| compound | space group | theory | net magnetization [Bohr magnetons per atom] | measured |
|---|---|---|---|---|
| monoclinic MnTe | No. 11 | r²SCAN+rVV10 | 0.00 | - |
| trigonal Sr3NiGe2O8 | No. 164 | r²SCAN+U | 0.00 | - |
| Hf2TiAs3 | P-3m1 | r²SCAN | 0.00 | - |
| orthorhombic ScZnGa | No. 44 | r²SCAN | 0.05 | - |
| rhombohedral Rb4NpPu3O8 | No. 166 | r²SCAN | 0.00 | - |
| orthorhombic V2Ru2Ga | No. 63 | r²SCAN | 0.00 | - |
| orthorhombic Sr4CoFeO8 | No. 65 | r²SCAN+U | 0.50 | - |
| CrNi15Sn4 | P4/mmm | r²SCAN | 0.08 | - |
| orthorhombic Ba6Rh5O16 | No. 64 | r²SCAN | 0.11 | - |
| orthorhombic YScCo2Al | No. 44 | r²SCAN | 0.00 | - |
| hexagonal MnCoGe | No. 189 | r²SCAN | 1.37 | MnCoGe (TiNiSi type, Pnma): saturation moment per atom = 1.29 μB |
| Ti3V2Ge3 | P63/mcm | r²SCAN | 0.00 | - |
| Cr2MnCo5 | I4/mmm | r²SCAN | 0.00 | - |
| cubic MnF3 | No. 221 | r²SCAN+U | 1.00 | - |
| orthorhombic La4FeSb2S10 | No. 57 | r²SCAN | 0.00 | - |
| tetragonal Sr2NiCuN | No. 123 | r²SCAN | 0.07 | - |
| Ba10SrCa6 | C2/m | r²SCAN | 0.00 | - |
| Zr3CoGe3 | C2/m | r²SCAN | 0.00 | - |
| cubic Zr6GaSn | No. 200 | r²SCAN | 0.18 | - |
| orthorhombic In10RhS10 | No. 55 | r²SCAN+rVV10 | 0.05 | - |
| orthorhombic CsNa2Gd2(BO3)(PO4)2 | No. 63 | r²SCAN | 0.00 | - |
| Sc2Mn | I4/mmm | r²SCAN | 0.73 | - |
| rhombohedral K4La3CeS8 | No. 166 | r²SCAN+rVV10 | 0.06 | - |
| rhombohedral Ce2Fe12Co5 | No. 166 | r²SCAN | 1.99 | - |
| rhombohedral Co2IrPt | No. 166 | r²SCAN | 1.22 | - |
| tetragonal Mn2GeSe4 | No. 82 | r²SCAN+rVV10 | 0.00 | - |
| orthorhombic CuAlF5 | No. 71 | r²SCAN | 0.00 | - |
| CoPtZn6 | Fmmm | r²SCAN | 0.00 | - |
| BaBi7Ti6O24 | P1 | r²SCAN | 0.03 | - |
| tetragonal PaUS4 | No. 141 | r²SCAN | 0.50 | - |
| monoclinic Ag2SiF8 | No. 12 | r²SCAN | 0.00 | - |
| trigonal Zr2C | No. 164 | r²SCAN | 0.00 | - |